Calculated properties

1. 4H-carborundum (space group P6_3mc), In substituting for Si (In_Si), Si_h site, net magnetic moment 1 μB when the charge is 0 and 0 μB when it is -1: r2SCAN meta-GGA (remark: such barriers missed their lab check, and real ones can be far lower) Marcus capture barrier (hole capture at charge -1) 0.01 eV
2. wurtzite GaN (space group P63mc), Sn on Ga's site next to a vacancy of Ga, net spin 3 μB at charge +1 and 2 μB at charge 0: DD-r2SCAN (remark: the spin is unsure; such barriers missed their lab check, and real ones can be far lower) Marcus capture barrier (electron capture at charge +1) 1.37 eV, Marcus capture barrier (hole capture at charge 0) 0.12 eV
3. diamond cubic elemental silicon, Au–H defect pair (Au_Si–H_i), spin-polarized, total moment 2 μB at charge state 0 and 1 μB at charge state -1: DD-r2SCAN (remark: the spin is unsure; one vibration describes it poorly; such barriers missed their lab check, and real ones can be far lower) Marcus capture barrier (electron capture at charge 0) 0.18 eV
4. low quartz (silicon dioxide), P–vacancy defect pair (P_Si–V_O), total magnetization (μB): 0 for q = +1, 1 for q = 0, metastable minimum for q = 0: DD-r2SCAN (remark: the carrier changes its orbital on the way; one vibration describes it poorly; such barriers missed their lab check, and real ones can be far lower) Marcus capture barrier (electron capture at charge +1) 0.07 eV, Marcus capture barrier (hole capture at charge 0) 2.37 eV
5. beta-Si3N4 (space group P63/m), As on Si's site, net spin 0 μB at charge -1 and 1 μB at charge -2: DD-r2SCAN (remark: it has rearranged away from the named sites; one charge is never the lowest (negative U); the carrier changes its orbital on the way; such barriers missed their lab check, and real ones can be far lower) Marcus capture barrier (electron capture at charge -1) 0.01 eV, Marcus capture barrier (hole capture at charge -2) 2.15 eV
6. c-indium sesquioxide, P substituting for O (P_O), spin-polarized, total moment 1 μB at charge state +2 and 0 μB at charge state +1: DD-r2SCAN (remark: it has rearranged away from the named sites; one charge is never the lowest (negative U); the host also self-traps holes; such barriers missed their lab check, and real ones can be far lower) Marcus capture barrier (hole capture at charge +1) 0.39 eV
7. diamond-cubic germanium, vacancy (V_Ge), spin-polarized, total moment 1 μB at charge state -3 and 0 μB at charge state -4: r2SCAN meta-GGA (remark: one charge would lose its carrier to a band; the carrier changes its orbital on the way; depends on the cell's size; such barriers missed their lab check, and real ones can be far lower) Marcus capture barrier (electron capture at charge -3) 0.29 eV, Marcus capture barrier (hole capture at charge -4) 2.22 eV
8. monoclinic hafnium dioxide, Mg substituting for Hf (Mg_Hf), spin-polarized, total moment 0 μB at charge state 0 and 1 μB at charge state -1: DD-r2SCAN (remark: one charge is never the lowest (negative U); the carrier changes its orbital on the way; one vibration describes it poorly; from an extrapolated curve; such barriers missed their lab check, and real ones can be far lower) Marcus capture barrier (electron capture at charge 0) 0.09 eV
9. indium gallium zinc oxide (space group P2/m), Zn–H defect pair (Zn_Ga–H_i), no cation disorder, net spin moment per supercell 1 μB in charge state +1 and 0 μB in charge state 0: HSE06 hybrid DFT (remark: from an extrapolated curve; such barriers missed their lab check, and real ones can be far lower) Marcus capture barrier (electron capture at charge +1) 1.16 eV, classical capture barrier from the configuration-coordinate curves (hole capture at charge 0) 0.12 eV, Marcus capture barrier (hole capture at charge 0) 0.15 eV
10. monoclinic ZrO2 (space group P21/c), S on O's site, on the O site with 3 Zr neighbours at a mean 2.09 Å, net spin 1 μB at charge +1 and 0 μB at charge 0: r2SCAN meta-GGA (remark: it has rearranged away from the named sites; one charge is never the lowest (negative U); the host also self-traps holes; such barriers missed their lab check, and real ones can be far lower) Marcus capture barrier (hole capture at charge 0) 0.00 eV
11. β-Ga2O3 (space group C2/m), W on Ga's site, on the Ga site with 6 O neighbours at a mean 2.00 Å, net spin 1 μB at charge +2 and 2 μB at charge +1: HSE06 hybrid DFT (remark: the carrier changes its orbital on the way; the host also self-traps holes; such barriers missed their lab check, and real ones can be far lower) Marcus capture barrier (hole capture at charge +1) 0.97 eV
12. wurtzite zinc(II) oxide (space group P6_3mc), Mn substituting for Zn (Mn_Zn), spin-polarized, total moment 4 μB at charge state +1 and 5 μB at charge state 0: HSE06 hybrid DFT (remark: the carrier changes its orbital on the way; such barriers missed their lab check, and real ones can be far lower) Marcus capture barrier (electron capture at charge +1) 0.02 eV, Marcus capture barrier (hole capture at charge 0) 0.00 eV
13. zinc blende gallium(III) arsenide, Ru substituting for Ga (Ru_Ga), spin-polarized, total moment 1 μB at charge state 0 and 2 μB at charge state -1: DD-r2SCAN (remark: the spin is unsure; such barriers missed their lab check, and real ones can be far lower) Marcus capture barrier (electron capture at charge 0) 0.02 eV, Marcus capture barrier (hole capture at charge -1) 1.41 eV
14. MgO (space group Fm-3m), S on O's site, net spin 0 μB at charge +4 and 1 μB at charge +3: HISS (remark: a lower electronic state was found; one charge is never the lowest (negative U); an unsure charge correction; one vibration describes it poorly; such barriers missed their lab check, and real ones can be far lower) Marcus capture barrier (electron capture at charge +4) 0.38 eV, classical capture barrier from the configuration-coordinate curves (hole capture at charge +3) 0.48 eV, Marcus capture barrier (hole capture at charge +3) 0.17 eV
15. c-boron monoarsenide, Co substituting for B (Co_B), spin-polarized, total moment 2 μB at charge state 0 and 3 μB at charge state -1: HISS (remark: the carrier changes its orbital on the way; such barriers missed their lab check, and real ones can be far lower) Marcus capture barrier (hole capture at charge -1) 0.18 eV
16. hafnium orthosilicate (space group I4_1/amd), O vacancy (V_O), spin-polarized, total moment 0 μB at charge state 0 and 1 μB at charge state -1: DD-r2SCAN (remark: one charge is never the lowest (negative U); the carrier changes its orbital on the way; such barriers missed their lab check, and real ones can be far lower) Marcus capture barrier (electron capture at charge 0) 0.00 eV
17. alpha-Al2O3 (space group R-3c), S on O's site, net spin 0 μB at charge +4 and 1 μB at charge +3: HISS (remark: it has rearranged away from the named sites; one charge is never the lowest (negative U); an unsure charge correction; the carrier changes its orbital on the way; such barriers missed their lab check, and real ones can be far lower) Marcus capture barrier (electron capture at charge +4) 0.50 eV, classical capture barrier from the configuration-coordinate curves (hole capture at charge +3) 0.17 eV, Marcus capture barrier (hole capture at charge +3) 0.25 eV